At the MACE-MPA-0 (machine-learned potential) level, the (110) surface plane of Ti-Co-Pd compound Ti2CoPd in P4/mmm, No. 123 (thickness t = 7.9 Å) shows an E_surf of 1.8 J/m².
At the HSE06 level, a Sn3Si6C(100) slab in Imm2, No. 44 (thickness t = 7.8 Å) (remark: doubtful: it includes the strain energy of another functional's geometry) shows an E_surf of 0.8 J/m².
At the PET-OMat-S (machine-learned potential) level, a ScAsS(100) slab in P4/nmm, No. 129 (thickness t = 7.3 Å) shows an E_surf of 0.6 J/m².
At the PBEsol level, a MgZn2-type UNi2(10-10) slab (thickness t = 8.4 Å) shows an E_surf of 2.2 J/m².
At the PBEsol level, the (100) surface plane of potassium cadmium chloride K2CdCl4 in C2/m, No. 12 (thickness t = 11.5 Å) shows an E_surf of 0.2 J/m².
At the HSE06 level, the (11-20) surface plane of Sr-Pt-Au compound Sr6Pt2Au in P-31m, No. 162 (thickness t = 11.1 Å) (remark: doubtful: it includes the strain energy of another functional's geometry) shows an E_surf of 0.6 J/m².
At the PBEsol level, the (100) surface of CsPb2F5 in I4/mmm (11.8 Å film) (remark: doubtful: the cell's symmetry or starting geometry may have kept it from a lower structure) shows an E_surf of 0.2 J/m².
According to PET-OMat-S (machine-learned potential), the (100) surface plane of W-Rh-Pt compound WRhPt in Imm2, No. 44 (thickness t = 6.8 Å) has an E_surf of 2.6 J/m².